Calculated properties

W (Im-3m) (under a constant hydrostatic pressure of 8 GPa, in shear on (112) along [-1-11], other stresses relaxed, stress and strain counted from the hydrostatic state) was studied in DFT-r2SCAN, where its strain normal to the plane (at 19.2% shear strain) equals 1.8 % and its strain normal to the plane (at 21% shear strain) equals 2.0 %.
Within DFT-r2SCAN, Nb (No. 229) (under (112)[-1-11] shear, all other stress components relaxed) (remark: the structure may change to another form before the highest stress) is found to have a strain normal to the plane (at 14% shear strain) of -1.3 %, a strain normal to the plane (at 17.5% shear strain) of -0.7 %, a strain normal to the plane (at 21% shear strain) of -0.1 %, a strain normal to the plane (at 22.8% shear strain) of 0.2 % and a strain normal to the plane (at 24.5% shear strain) of 0.5 %.
RhAl (No. 221) (under (112)[-1-11] shear, all other stress components relaxed) was studied in DFT-r2SCAN, where its strain normal to the plane (at 21% shear strain) equals 3.7 %, its strain normal to the plane (at 24.5% shear strain) equals 4.1 %, its strain normal to the plane (at 28% shear strain) equals 4.4 %, its strain normal to the plane (at 31.5% shear strain) equals 4.5 %, its strain normal to the plane (at 35% shear strain) equals 4.4 % and its strain normal to the plane (at 38.5% shear strain) equals 4.3 %.
Within DFT-r2SCAN, InP (No. 216) ((110) biaxial tension, equal in-plane strains, zero out-of-plane normal stress) is found to have a strain normal to the plane (at 12% biaxial strain) of -4.8 %, a strain normal to the plane (at 14% biaxial strain) of -5.1 %, a strain normal to the plane (at 16% biaxial strain) of -5.2 %, a strain normal to the plane (at 18% biaxial strain) of -5.4 % and a strain normal to the plane (at 20% biaxial strain) of -5.4 %.
Within DFT-r2SCAN, Pt (No. 225) (under (001)[100] shear, all other stress components relaxed) (remark: a lower, probably false magnetic state was set aside) is found to have a strain normal to the plane (at 5.2% shear strain) of 1.1 %, a strain normal to the plane (at 7% shear strain) of 1.8 % and a strain normal to the plane (at 10.5% shear strain) of 3.5 %.
ZrO2 (No. 137) (tetragonal structure, in shear on (010) along [100], other stresses relaxed) was studied in DFT-r2SCAN (remark: past the first instability in r2SCAN), where its strain normal to the plane (at 10.5% shear strain) equals 0.9 %, its strain normal to the plane (at 14% shear strain) equals 1.8 %, its strain normal to the plane (at 17.5% shear strain) equals 3.4 %, its strain normal to the plane (at 19.5% shear strain) equals 4.6 %, its strain normal to the plane (at 21% shear strain) equals 5.7 % and its strain normal to the plane (at 21.9% shear strain) equals 6.4 %.
Within DFT-r2SCAN, a periodically ordered alloy containing 1 Sb_Si per 16 Si lattice sites in Si (No. 227) (charge-neutral Si15Sb cell with F-43m symmetry, sheared on the (111) plane in the [11-2] direction, remaining stresses relaxed to zero) is found to have a strain normal to the plane (at 1.4% shear strain) of 0.0 %, a strain normal to the plane (at 3.5% shear strain) of 0.1 %, a strain normal to the plane (at 7% shear strain) of 0.3 %, a strain normal to the plane (at 10.5% shear strain) of 0.6 %, a strain normal to the plane (at 14% shear strain) of 0.7 % and a strain normal to the plane (at 17.5% shear strain) of 0.8 %.
C (No. 227) (under (110)[1-10] shear, all other stress components relaxed) was studied in DFT-r2SCAN, where its strain normal to the plane (at 40.2% shear strain) equals -0.9 %, its strain normal to the plane (at 42% shear strain) equals -0.8 % and its strain normal to the plane (at 45.5% shear strain) equals -0.2 %.
Within DFT-r2SCAN, Ru (P63/mmc) (in shear on (11-22) along [11-2-3], other stresses relaxed) is found to have a strain normal to the plane (at 1.4% shear strain) of 0.0 %, a strain normal to the plane (at 3.5% shear strain) of 0.2 %, a strain normal to the plane (at 7% shear strain) of 0.6 %, a strain normal to the plane (at 10.5% shear strain) of 1.3 %, a strain normal to the plane (at 14% shear strain) of 2.3 % and a strain normal to the plane (at 17.5% shear strain) of 3.5 %.
Al (No. 225) (under (111)[-1-12] shear, all other stress components relaxed) was studied in DFT-r2SCAN, where its strain normal to the plane (at 1.4% shear strain) equals 0.0 %, its strain normal to the plane (at 3.5% shear strain) equals 0.1 %, its strain normal to the plane (at 7% shear strain) equals 0.5 %, its strain normal to the plane (at 10.5% shear strain) equals 1.2 % and its strain normal to the plane (at 14% shear strain) equals 2.2 %.
WSi2 (I4/mmm) (C11b structure, under a constant hydrostatic pressure of 8 GPa, in shear on (110) along [1-11], other stresses relaxed, stress and strain counted from the hydrostatic state) was studied in DFT-r2SCAN, where its strain normal to the plane (at 21% shear strain) equals 2.9 %, its strain normal to the plane (at 24.5% shear strain) equals 3.6 % and its strain normal to the plane (at 28% shear strain) equals 4.4 %.
Within DFT-r2SCAN, TiN (No. 225) (under (111)[-1-12] shear, all other stress components relaxed) is found to have a strain normal to the plane (at 1.4% shear strain) of 0.0 %, a strain normal to the plane (at 3.5% shear strain) of 0.1 %, a strain normal to the plane (at 7% shear strain) of 0.5 %, a strain normal to the plane (at 10.5% shear strain) of 1.1 % and a strain normal to the plane (at 14% shear strain) of 1.9 %.
Within DFT-r2SCAN, Ta (No. 229) ((111) biaxial tension, equal in-plane strains, zero out-of-plane normal stress) (remark: past the first instability in r2SCAN) is found to have a strain normal to the plane (at 8% biaxial strain) of -7.5 %, a strain normal to the plane (at 10% biaxial strain) of -8.5 %, a strain normal to the plane (at 12% biaxial strain) of -9.2 %, a strain normal to the plane (at 14% biaxial strain) of -9.7 %, a strain normal to the plane (at 16% biaxial strain) of -10.2 % and a strain normal to the plane (at 18% biaxial strain) of -10.7 %.
Within DFT-r2SCAN, TaN (No. 187) (WC-type crystal, [0001] shear loading on (10-10), cell otherwise free to relax) is found to have a strain normal to the plane (at 1.4% shear strain) of 0.0 %, a strain normal to the plane (at 3.5% shear strain) of 0.1 %, a strain normal to the plane (at 7% shear strain) of 0.4 %, a strain normal to the plane (at 10.5% shear strain) of 1.0 %, a strain normal to the plane (at 12.2% shear strain) of 1.4 % and a strain normal to the plane (at 14% shear strain) of 1.8 %.
Within DFT-r2SCAN, GaN (No. 186) (wurtzite phase, under pure shear stress on the (11-20) plane in the [0001] direction) is found to have a strain normal to the plane (at 21% shear strain) of -2.0 %, a strain normal to the plane (at 24.5% shear strain) of -2.9 %, a strain normal to the plane (at 28% shear strain) of -3.7 % and a strain normal to the plane (at 31.5% shear strain) of -4.8 %.
SiO2 (No. 152) (α-quartz type, relaxed shear deformation along [-12-10] on (10-11)) was studied in DFT-r2SCAN (remark: the indices depend on the axes' setting, which may be turned 180° about c from the usual one), where its strain normal to the plane (at 36.4% shear strain) equals -0.9 %, its strain normal to the plane (at 38.5% shear strain) equals -0.9 % and its strain normal to the plane (at 42% shear strain) equals -2.0 %.